First-principles data

amorphous SiO2 of ordinary density, built by bond switching, reaction Si-O + HBr → Si-Br + H-O of one molecule with one Si-O bond, at one 1.61 Å bond picked as typical, with the attacked Si bonded to 4 O, and the leaving O to 2 Si at an angle of 146° to the bond, at the transition state; r2SCAN+rVV10 (remark: the glass is a bond-switching model; the attacked bond doesn't fully break); QTAIM charge of the attacked Si center 3.20 e; q_Bader(leaving O) -1.54 e; Bader effective charge of the Br atom originating from the molecule -0.59 e; Bader charge of the transferred hydrogen 0.58 e
hydrogenated amorphous silicon (a-Si:H) containing 10% hydrogen (H₁₂Si₁₀₈ supercell), reaction Si-H + CH3OH → Si-OCH3 + H2 of one molecule with one Si-H bond, at one 1.5 Å bond picked for a low transition state, with the attacked Si bonded to H at 1.50, Si at 2.35, Si at 2.45 and Si at 2.49 Å, and the leaving H to 1 Si, in the product; r2SCAN+rVV10 (remark: a learned potential made the glass); QTAIM charge of the attacked Si center 0.83 e; Bader effective charge of the O atom originating from the molecule -1.39 e